We ran PBEsol on magnesium chromium tin oxide (MgCr2SnO6) (R3) and found that its magnetization M is 0.60 Bohr magnetons per atom.